With r2SCAN, we obtain for SrAs2O6 in P63/mcm (at 300 K) a phonon thermal conductivity in the a direction inside one 100 nm grain of 12 W m⁻¹ K⁻¹, a single-grain lattice thermal conductivity κl (b axis, 100 nm grain) of 12 W m⁻¹ K⁻¹ and an intragranular κ_lat along the c axis (grain size 100 nm) of 4.6 W m⁻¹ K⁻¹.

Calculations on olivine-type NaGdGeO4 with r2SCAN yield a mean onsite force constant of the sodium atoms of 57 N/m, a mean onsite force constant of the gadolinium atoms of 227 N/m, a mean onsite force constant of the germanium atoms of 586 N/m and a mean onsite force constant of the oxygen atoms of 221 N/m.

Calculations on Sr5Ga6O14 in P21/c, #14 with r2SCAN yield an rms vibrational amplitude of strontium along a single axis at T = 0 K of 0.043 Å, an rms vibrational amplitude of gallium along a single axis at T = 0 K of 0.038 Å and an rms vibrational amplitude of oxygen along a single axis at T = 0 K of 0.059 Å.

With r2SCAN, we obtain for Li2B4O7 in I41cd, #110 (temperature: 300 K) a median phonon mean free path for heat conduction of 22 nm, a v_median of heat-carrying phonons of 3.9 km/s and a κ-weighted median phonon relaxation time of 5.9 ps.

Calculations on rock-salt BaSe in Fm-3m (at 300 K) with r²SCAN+rVV10 yield a κL of 9.6 W m⁻¹ K⁻¹, a κ_lat without phonon-isotope scattering of 9.8 W m⁻¹ K⁻¹, a lattice thermal conductivity including grain-boundary scattering (100 nm grains) of 6.1 W m⁻¹ K⁻¹, a thermal diffusivity of the lattice of 8.5 mm²/s, a volumetric heat capacity at constant volume of 1.13 MJ/(m³ K) and a heat-capacity-weighted relative anharmonic linewidth (% of phonon frequency) of 0.91.

With r2SCAN, we obtain for CaZnP in C2/m, #12 a highest lattice vibrational frequency of 340 1/cm, a maximum ωLO(Γ) of 340 1/cm, an arithmetic mean of the phonon frequencies of 185 1/cm, a Debye temperature θD from the average phonon frequency of 356 K, a largest gap in the phonon spectrum of 0 1/cm and a zero-point energy of 34.5 meV atom⁻¹.

Calculations on MgPSe2S in C2/m, #12 (temperature: 300 K) with r²SCAN+rVV10 yield a lattice thermal conductivity along the a axis of 7.9 W m⁻¹ K⁻¹, a b-axis lattice thermal conductivity of 7.2 W m⁻¹ K⁻¹ and a c-axis phonon thermal conductivity kph of 1.9 W m⁻¹ K⁻¹.

Calculations on BaMn(PO4)F2 in P21/c, #14 (temperature: 300 K) with r²SCAN+U yield a median phonon group velocity (heat-carrying modes, minimum-κ direction) of 1.9 km/s and a median lifetime of phonons carrying heat along the worst-conducting direction of 4.7 ps.

Calculations on conduction-band electrons in K3Ta(O2)4 in I-42m, #121 with r²SCAN + SOC yield a Seebeck coefficient (1e+18 cm⁻³ doping, 300 K) of -628 uV/K, a Seebeck coefficient (1e+19 cm⁻³ doping, 300 K) of -430 uV/K, a Seebeck coefficient (1e+20 cm⁻³ doping, 300 K) of -238 uV/K and a Seebeck coefficient (1e+21 cm⁻³ doping, 300 K) of -83 uV/K.

Calculations on Zr3PtCu2Al3 in P-62m with r2SCAN yield a relative increase in electrical resistivity with temperature at 300 K of 0.37 % per K, a resistivity ρ at T = 77 K of 7.0 μΩ·cm, a resistivity of a 8 nm nanowire along the most favorable of the three axes at 300 K of 40 μΩ·cm, a 300 K current-weighted mean free path of conduction electrons of 5.6 nm, a transport relaxation time τtr (Drude model, 300 K) of 15 fs and a κe (Wiedemann–Franz, 300 K) of 15 W m⁻¹ K⁻¹.

With r2SCAN, we obtain for omega-phase Zr a phonon contribution to the Helmholtz free energy (T = 50 K) of 24 meV atom⁻¹, a phonon contribution to the Helmholtz free energy (T = 100 K) of 20 meV atom⁻¹, a phonon contribution to the Helmholtz free energy (T = 200 K) of -3 meV atom⁻¹, a phonon contribution to the Helmholtz free energy (T = 298 K) of -36 meV atom⁻¹, a phonon contribution to the Helmholtz free energy (T = 600 K) of -184 meV atom⁻¹ and a phonon contribution to the Helmholtz free energy (T = 1000 K) of -439 meV atom⁻¹.

With r²SCAN and HSE06, we obtain for Rb3CoO2 in Pnma, #62 a low-frequency dielectric constant of 8.6.